Formula, Symmetry, System, Functional, Result
Ti3Al, #194, -, r2SCAN meta-GGA, T_c (μ* = 0.10) 0.00 K; T_c (μ* = 0.16) 0.00 K
NdYbS3, #63, absolute temperature 600 K, r2SCAN meta-GGA, κ_ph 1.2 W m-1 K-1; isotopically pure lattice thermal conductivity 1.2 W m-1 K-1; lattice thermal conductivity at a crystallite size of 100 nm 1.0 W m-1 K-1; phonon thermal diffusivity 0.71 mm²/s; constant-volume heat capacity 1.75 MJ/(m³ K); mode-heat-capacity-weighted average anharmonic linewidth as a percentage of frequency 4.3
Sr3As4, Fdd2, -, r2SCAN+rVV10, F_vib including zero-point energy at 50 K 23 meV per atom; F_vib including zero-point energy at 100 K 17 meV per atom; F_vib including zero-point energy at 200 K -7 meV per atom; F_vib including zero-point energy at 298 K -43 meV per atom; F_vib including zero-point energy at 600 K -197 meV per atom; F_vib including zero-point energy at 1000 K -462 meV per atom
D023 Pd3In, -, -, r2SCAN meta-GGA, percentage change in lattice constant a for a volume change of 1% 0.36; per cent change in c-axis length for a unit-cell volume change of 1 per cent 0.29